DFT results

ωB97X-D3(BJ) predicts that the homogeneous gas-phase protolytic reaction between MoCl₃F and HF producing MoCl₂F₂ and HCl has a Mo-F bond length in the first product (bond formed by the reaction) of 1.84 Å, a Mayer bond index for the Mo-F bond formed in the first product of 0.89, a Hirshfeld stockholder charge on the first product's molybdenum atom of 0.81 e, a length of the newly formed H–Cl bond in the second product of 1.28 Å and a Mayer bond order (MBO) of the newly formed H–Cl bond in the second product of 0.99.